Compound  Case  Functional  Remark  Shortest pseudocubic lattice parameter [Å]  Pseudocubic lattice parameter bpc, with apc ≤ bpc ≤ cpc [Å]  Length of the longest pseudocubic cell edge [Å]
ZrO2:Sr,Mo (3.12 and 3.12 cat%, respectively) in the monoclinic P21/c phase  relaxed lattice parameters and positions (zero stress), one Zr30SrMoO64 SQS, no configurational averaging  PBEsol  not checked against measurements  5.138  5.224  5.291